Q: What does ωB97M-V//r2SCAN+rVV10 give for Si3H8 adsorbed on amorphous HfO2 with 6.7 OH per nm² (1.19 nm² cell) (remark: not checked against measurements; one patch of a glass that a learned potential made)?
A: The E_ads of the molecule (negative = bound) is -0.88 eV.